Computed values

LAK on r²SCAN geometries gives an O atom (of a hydroxyl; neighbours Ga at 1.89 Å (which has 5 O), In at 2.08 Å (5 O); H at 1.013 Å; 1.01 Å from the defect) at interstitial H (charge +1; as a hydroxyl; nearest metals Ga at 2.5 Å, In at 2.6 Å, In at 2.7 Å, In at 2.9 Å and Ga at 2.9 Å) in InGaZnO₄ in the amorphous phase (remark: such values missed their lab check; a learned potential made the glass; includes a lasting rearrangement of the glass; the sign means little, as η is near 1) a ¹⁷O C_Q of -3.71 MHz and an asymmetry ηQ of the quadrupole coupling tensor of 0.86.